Calculated properties

Task: estimate the r²SCAN+DMFT at 600 K with a fixed double counting, paramagnetic result for W3MnB3 (Cmcm, no. 63).
Answer: paramagnet's gap by DMFT 0.0 eV, largest instantaneous local moment along one axis by DMFT 1.98 μB and paramagnet's largest lasting local moment along one axis by DMFT 0.70 μB

Task: estimate the r²SCAN+rVV10 result for CaLaCr2O6 (Pmn21, no. 31).
Answer: volume 11.0 Å³ per atom

Task: estimate the r²SCAN+rVV10 result for LiMgSbO4 (P4122, no. 91).
Answer: formation energy -2.23 eV per atom

Task: estimate the r2SCAN meta-GGA result for the (211) surface of Fe2ReAl (Fm-3m, no. 225).
Answer: work function 4.44 eV

Task: estimate the r²SCAN+rVV10 result for Rb2LiNbSe4 (Fddd, no. 70).
Answer: density 3.86 g/cm³, energy above competing phases 23 meV/atom and cohesive energy 3.88 eV/atom

Task: estimate the r2SCAN meta-GGA result for the (010) surface of BGGS (BaGa2GeS6) (P1, no. 1).
Answer: surface energy 0.41 J/m²

Task: estimate the r2SCAN meta-GGA result for the (110) surface of NaAu3O4 (Pm-3n, no. 223).
Answer: surface energy 0.54 J/m²

Q: What does r2SCAN meta-GGA give for the (110) surface of A15 Nb3Ir?
A: The surface energy is 2.92 J/m².